C on O's site with added H near the interface of amorphous SiO2 on β-Ga2O3(-201), 3.2 Å into the β-Ga2O3 from interface 1; r2SCAN (remark: one site in one model; includes a wider rearrangement of the stack; an unsure charge correction; its depth differs with its charge; the passivant doesn't stay bonded at the defect; not checked against measurements); binding energy (positive if bound) relative to interstitial H 5.2 Å into the β-Ga2O3 (Fermi level at the VBM of β-Ga2O3): 2.17 eV